First-principles data

| compound | functional | remark | result |
|---|---|---|---|
| lone Cu adatom on an Zr-doped Cu(100) surface (1/4 of top-layer sites substituted) | transition-state theory on r2SCAN+rVV10 | not checked against measurements; the adatom is metastable, as it's lower once it enters or rearranges the surface; the adatom is partly embedded, or the surface buckles under it; the added element's arrangement is assumed; the prefactor is assumed, and may be tenfold off | single-path rate of place exchange between adatom and surface atom at 25 °C 1.2e+07 s⁻¹; single-path rate of place exchange between adatom and surface atom at 100 °C 1.8e+08 s⁻¹; single-path rate of place exchange between adatom and surface atom at 250 °C 3.7e+09 s⁻¹; single-path rate of place exchange between adatom and surface atom at 400 °C 2e+10 s⁻¹ |
| isolated V adatom on Rh(110) | transition-state theory on RPBE with PBEsol's prefactor | the same calculation in r2SCAN+rVV10 missed its lab check on barriers; the adatom is metastable, as it's lower once it enters or rearranges the surface; functionals disagree on its spin; the prefactor is assumed, and may be tenfold off; only a scale, as the barrier is under 3 kT | single-path rate of place exchange between adatom and surface atom at 400 °C 1.1e+11 s⁻¹ |
| isolated Cu adatom on Al(111) | transition-state theory on PBEsol with r2SCAN+rVV10's prefactor | the same calculation in r2SCAN+rVV10 missed its lab check on barriers; the prefactor is assumed, and may be tenfold off | single-path rate of place exchange between adatom and surface atom at 25 °C 30000 s⁻¹; single-path rate of place exchange between adatom and surface atom at 100 °C 1.2e+06 s⁻¹; single-path rate of place exchange between adatom and surface atom at 250 °C 7.7e+07 s⁻¹; single-path rate of place exchange between adatom and surface atom at 400 °C 7.8e+08 s⁻¹ |